According to r²SCAN+rVV10 with HSE06 band edges, bcc Nb(110) on tetragonal Zn3P2(100) (remark: this method failed a lab check: a barrier's change between two metals on one substrate) has a Schottky barrier to the conduction band of 0.776 eV and a Schottky barrier to the valence band of 0.396 eV.
According to r²SCAN+rVV10 with HSE06 band edges, hexagonal Ta2AlC(0001) on cubic CdS(111)A (remark: this method failed a lab check: a barrier's change between two metals on one substrate) has a Schottky barrier to the conduction band of 0.131 eV and a Schottky barrier to the valence band of 1.98 eV.
At the r²SCAN+rVV10 with HSE06 band edges level, cubic CoSi2(111) on cubic TlBr(110) (remark: this method failed a lab check: a barrier's change between two metals on one substrate) shows a Schottky barrier to the conduction band of 0.724 eV and a Schottky barrier to the valence band of 1.13 eV.
At the r²SCAN+rVV10 with HSE06 band edges level, Rh(111) in contact with LiTaO3(10−10) shows a Schottky barrier to the conduction band of 1.87 eV.
At the r²SCAN with HSE06 band edges level, Gd3Si5 deposited on GaSb(100) (remark: this method failed a lab check: a barrier's change between two contacts on one III–V crystal; this method failed a lab check: a barrier's change between two nitrides or other such compounds on Si or Ge; 4f levels left out) shows a Schottky barrier to the conduction band of 0.253 eV and a Schottky barrier to the valence band of 0.284 eV.
According to r²SCAN+rVV10 with HSE06 band edges, P63/mmc Ti3AlC2(0001) on P3221 SiO2(10-10) (remark: this method failed a lab check: a barrier's change between two metals on one substrate) has a Schottky barrier to the conduction band of 2.40 eV and a Schottky barrier to the valence band of 5.46 eV.
At the r²SCAN+rVV10 with HSE06 band edges level, cubic LaRu2(111) on hexagonal MoTe2(0001) (remark: this method failed a lab check: a barrier's change between two metals on one substrate) shows a Schottky barrier to the conduction band of 0.290 eV and a Schottky barrier to the valence band of 0.918 eV.
At the r²SCAN+rVV10 with HSE06 band edges level, Ta(110) on BeO(10−10) (wurtzite structure) shows a Schottky barrier to the conduction band of 4.84 eV.
At the r²SCAN+rVV10 with HSE06 band edges level, B2 HoMg(111) on trigonal SrZn2P2(0001) (remark: this method failed a lab check: a barrier's change between two metals on one substrate; 4f levels left out) shows a Schottky barrier to the conduction band of 0.746 eV and a Schottky barrier to the valence band of 0.699 eV.
At the r²SCAN+rVV10 with HSE06 band edges level, P42/mnm IrO2(110) on I-4 ZnIn2Te4(100) (remark: this method failed a lab check: a barrier's change between two metals on one substrate) shows a Schottky barrier to the conduction band of 0.856 eV and a Schottky barrier to the valence band of 0.590 eV.
According to r²SCAN+rVV10 with HSE06 band edges, cubic CoSi(111) on hexagonal GaN(10-10) (remark: this method failed a lab check: a barrier's change between two metals on one substrate) has a Schottky barrier to the conduction band of 1.60 eV and a Schottky barrier to the valence band of 1.60 eV.
According to r²SCAN+rVV10 with HSE06 band edges, Ta(110) in contact with CaTiO3(100) has a Schottky barrier to the conduction band of 0.0157 eV.